DFT results

We ran DFT-PBEsol on Zr located at the Σ5 (001) twist grain boundary of fcc Rh (solute concentration at the boundary of 1 atom/0.72 nm²) (remark: the same calculation in r2SCAN missed its lab check) and found that its minimum segregation energy over all sites, relative to a substitutional site in bulk Rh (negative if bound) is -0.62 eV.